Cs3 K2 P3 Sn1 in P2<sub>1</sub>/c | r²SCAN+rVV10 | volume: 33 Å³ per atom